* Pb2CdSn3S6 in C2/m, no. 12: DFT (PBEsol) (remark: doubtful: the gap is so narrow that the bands may be inverted) effective mass of electrons 0.15 m₀
* W2S3 in P2_1/m, no. 11, +1% biaxial strain in the (001) plane: hybrid DFT (HSE06) density of states within about 0.2 eV of the Fermi energy 0.150 states/eV per atom
* tetragonal WO3 in P4/ncc, +1.5% uniaxial strain along [001]: WC effective mass of electrons 0.25 m₀ [measured: unstrained WO3 (P21/c): electron mass = 0.9 m_e (298 K, approximate value)]
* SrPdFeAs2 in F222, no. 22: MN15-L density of states within about 0.4 eV of the Fermi energy 0.457 states/eV per atom, largest atomic spin magnetic moment 3.129 Bohr magnetons
* Cs2LiYI6 in Fm-3m, no. 225, +2% uniaxial strain along [110], other dimensions held: MS-PBEl (remark: doubtful) directional harmonic mean hole mass ⟨1/mh*⟩⁻¹ 1.141 m₀
* C7H11NO5 in P-1, no. 2, -2% uniaxial strain along [010]: rVV10 computed band gap 2.67 eV
* URuB4 in Cmmm: MS-B86bl density of states within about 0.4 eV of the Fermi energy 0.902 states/eV per atom
* CoNi7B4 in Amm2, no. 38: SOGGA density of states within about 0.4 eV of the Fermi energy 0.714 states/eV per atom, DOS spin polarization near EF -7.54 %, largest atomic spin magnetic moment 0.530 Bohr magnetons
* Cs2NaMnH6 in P-3m1, +3% biaxial strain in the (0001) plane: DFT (PBEsol) a 6.360 Å, cell parameter along the c axis 5.609 Å, D_calc 2.956 g/cc, mean NN distance 2.009 Å, shortest Cs–X distance (X in the first shell) 3.046 Å, distance from Cs to its farthest first-shell neighbor 3.215 Å
* AuCu4Ni2 in P-1, no. 2: PET-OMat-S (machine-learned potential) volume 12.4 A^3/atom
* CaMnPH in P6_3mc, no. 186, on the lattice of CaZnPH: hybrid DFT (HSE06) net magnetic moment μ 1.25 Bohr magnetons per atom
* SrRu2Ge2 in I4/mmm: MS2 formation energy per atom -0.48 eV atom⁻¹
* Li2Ni3As in R-3m, no. 166: PET-OMat-S (machine-learned potential) lowest q = 0 optical phonon frequency ν_opt (minus sign if imaginary) 104.2 1/cm
* RbAgSiCl6 in P312, no. 149, at 2 GPa: DFT (r2SCAN) median optical transition energy E_med 10.06 eV
* Sn5S2Se4Te4 in P3m1, no. 156: r2SCAN+D3(BJ) volume 27.9 A^3/atom
* ordered Cs1.5Rb0.5Se in P-4m2, no. 115: hybrid DFT (HSE06) computed band gap 2.54 eV
* Pd2PtZn2O8 in C2/m, no. 12: DFT (r2SCAN) volume 11.4 A^3/atom
* Li3AgLu4Se8 in P-3m1, no. 164: optPBE-vdW (remark: doubtful) effective mass of electrons 0.53 m₀
* Li2YbErF8 in I-4, no. 82: SevenNet-0 (machine-learned potential) (remark: without LO-TO splitting) top zone-centre optical mode 409 1/cm
* Be2Hg2Se3Te in Cm, no. 8: hybrid DFT (HSE06) computed band gap 0.20 eV
* Ti6CoPt in I4/mmm, no. 139, +1% biaxial strain in the (001) plane: hybrid DFT (HSE06) E_strained − E_unstrained 1.805 meV per atom, ⟨σ∥⟩ (tension positive) 2.059 GPa
* SrAu2O2 in I4_1/amd, no. 141: GW (G0W0 from PBEsol) computed smallest direct gap 2.093 eV
* chalcopyrite CuGaTe2 in I-42d: evGW@r2SCAN computed band gap 1.18 eV [measured: band gap = 1.24 eV (300 K, p-type)]
* MnAl12 in Im-3, +0.75% biaxial strain in the (001) plane: hybrid DFT (HSE06) computed band gap 0.00 eV